SCAN+rVV10 predicts that a neutral Cd-on-Te antisite (site 1 of 6) in Cd3Hg2ZnTe6 in Pm (24-atom cell, from the pure elements) (remark: doubtful: it includes the strain energy of another functional's geometry) has a formation energy of 2.09 eV.
BEEF-vdW gives V substituting for Sn in fluorite-type PtSn2 in Fm-3m (1 in 16) (remark: doubtful) a ΔE_sub of 0.71 eV.
TPSS predicts that Y2Cu2Te in P-6m2, No. 187 has an E_f of -0.70 eV per atom.
PET-OMat-S (machine-learned potential) gives LaNiGe3 (100) in I4mm, No. 107 (6.6-Å-thick slab) a surface energy γ of 0.79 J/m^2.
HSEsol gives K2TaNbO6 in Imm2, No. 44 an average electron effective mass of 0.47 m_e.
PBEsol predicts that Y3MnAlS7 in P63, No. 173 (remark: not the ground state; doubtful) has a theoretical widest DOS gap near the Fermi level E_F of 0.222 eV.
BEEF-vdW gives a neutral vacant Sb site in AuSn3Sb2 in I4/mmm, No. 139 (supercell of 30 atoms) a mean density of states in a window of roughly ±0.4 eV centred on E_F of 0.464 states/eV per atom.
r²SCAN gives Be4HfZr in C2/m, No. 12 a volume of 13.3 Å³ per atom.